Calculated properties

Crystal  Symmetry  Method  Result
YMg2Pt  #63  r2SCAN  imaginary dielectric function ε2 (interband only) at 0.5 eV 79; imaginary dielectric function ε2 (interband only) at 0.75 eV 51; imaginary dielectric function ε2 (interband only) at 1 eV 33; imaginary dielectric function ε2 (interband only) at 1.25 eV 23; imaginary dielectric function ε2 (interband only) at 1.5 eV 21; imaginary dielectric function ε2 (interband only) at 2 eV 17
HfAsSe  #71  r2SCAN  CIELAB lightness L* 70; CIELAB a* 1; b* 0.00; CIE 1976 a,b chroma 1
SrRuAl11  #12  r2SCAN  C11 173 GPa; C12 53.7 GPa; C13 58.1 GPa; C22 181 GPa; C23 62.0 GPa; C33 111 GPa
La2RhSi  #160  r2SCAN+rVV10  cell volume per atom 29.1 Å^3/atom